## amorphous As2Se3, reaction As-Se + NH3 → As-NH2 + H-Se of one molecule with one As-Se bond, at one 2.46 Å bond picked for a low transition state, with the attacked As bonded to 3 Se, and the leaving Se to 2 As at an angle of 91° to the bond, in the product
r2SCAN+rVV10 results
remark: a learned potential made the glass
atoms-in-molecules (AIM) charge on the As undergoing attack: 0.87 e
Bader charge on the leaving Se atom: -0.14 e
Bader charge q of the N from the incoming molecule: -1.30 e
partial charge (Bader) on the transferred H: -0.04 e